α-quartz SiO2 (P3221), S on O's site, charge +1, spin 1/2, about C1 symmetry, nucleus: O with 2 Si at 1.62 Å, 3.31 Å from the atom with the most spin | PBEsol on HSE06 geometries | isotropic ¹⁷O HFCC: -5.08 MHz | anisotropic ¹⁷O hyperfine coupling constant b (A∥ = a + 2b): -2.77 MHz | CQ(¹⁷O): -4.97 MHz | Voronoi spin population of the atom: 0.020 electrons
monoclinic hafnium oxide (P2_1/c), complex of Si incorporated on the Hf sublattice and a vacancy on the O sublattice, charge +1, spin 1/2, on the O site with 3 Hf at a mean 2.08 Å, about C1 symmetry, nucleus: O with 1 Si at 1.72 Å and 3 Hf at 2.23 to 2.58 Å, 3.86 Å from the atom with the most spin | DD-PBE0 on HSE06 geometries (remark: this charge is never the stable one) | isotropic ¹⁷O HFCC: -21.0 MHz | anisotropic ¹⁷O hyperfine coupling constant b (A∥ = a + 2b): -4.33 MHz | CQ(¹⁷O): -4.00 MHz | Voronoi spin population of the atom: 0.072 electrons